Computed values

Crystal; Space group; System; Functional; Remark; Result
IrIn6Se2S; #1; Br_Se (5-fold site), 1 in 6; SG4; doubtful: the average over energy may be far from the value at the Fermi level itself, and can even change the other way; density of states within about 0.4 eV of the Fermi level 0.194 states/eV per atom
V2Pd; P4/nmm; neutral N interstitial, 24-atom cell; MVS; -; density of states within about 0.4 eV of the Fermi level 0.773 states/eV per atom
TbRuGa3; #221; Cu_Ru, 1 in 6; DFT-r2SCAN; doubtful: the cells may be in different spin or electronic states, so their differences needn't come from the stated change; "density of states within about 0.4 eV of the Fermi level 0.476 states/eV per atom; spin polarisation near the Fermi level -22.68 %; net spin moment of the cell 36.05 μB"
V13Pd3; Amm2; neutral V vacancy (site 4 of 7), 32-atom cell; HISS; -; density of states within about 0.4 eV of the Fermi level 0.710 states/eV per atom
ZrNbSi2As2; #99; W_Zr, 1 in 4; DFT-PBEsol; -; density of states within about 0.4 eV of the Fermi level 0.265 states/eV per atom
Ca5MgGa2; #69; Sr_Ca (14-fold site), 1 in 20; DFT-r2SCAN; -; density of states within about 0.4 eV of the Fermi level 0.824 states/eV per atom
Pt4Cu2Al9; #2; neutral Al_Cu, 30-atom cell; DFT-r2SCAN; -; density of states within about 0.4 eV of the Fermi level 0.210 states/eV per atom
Ti2CoCu; P4mm; -; DFT-PBEsol; -; "density of states within about 0.4 eV of the Fermi level 0.951 states/eV per atom; spin polarisation near the Fermi level -13.75 %; largest spin moment on one atom 1.142 μB"
orthorhombic SrCuO2; -; -; r²SCAN-L; -; density of states within about 0.4 eV of the Fermi level 0.183 states/eV per atom
SrLa2Bi9; #123; Mg_Bi (site 2 of 4), 1 in 18; DFT-r2SCAN; -; density of states within about 0.4 eV of the Fermi level 0.494 states/eV per atom
ScRuAl5; #123; Pt_Ru, 1 in 4; vdW-DF3-opt2; -; density of states within about 0.4 eV of the Fermi level 0.340 states/eV per atom
La2Rh3CuGa4; #115; Pt_Rh (4-fold site), 16.7% Pt; DFT-r2SCAN; -; density of states within about 0.4 eV of the Fermi level 0.665 states/eV per atom
NbW2MoS8; #25; neutral V_S (site 3 of 4), 24-atom cell; optB88-vdW; -; density of states within about 0.4 eV of the Fermi level 0.195 states/eV per atom
NbWMo2Se8; #8; -; rVV10; -; density of states within about 0.4 eV of the Fermi level 0.370 states/eV per atom
Ti3Rh3Pt3CuPd2; #2; -; DFT-r2SCAN; -; "density of states within about 0.4 eV of the Fermi level 0.513 states/eV per atom; shear modulus (Hill average) 111.7 GPa; Young's modulus (Hill average) 289.1 GPa; energy of mixing from TiRhPtPd and TiRhPtCu in the Pmmm structure -0.311 meV/atom; Poisson's ratio (Hill average) 0.293; longitudinal speed of sound in a polycrystal 5.485 km/s"
Zr6NbMoC8; C2/m; S substituting for C (site 2 of 4), 1 in 24; DFT-HSE06; doubtful: the cell's symmetry or starting geometry may have kept it from a lower structure; density of states within about 0.4 eV of the Fermi level 0.185 states/eV per atom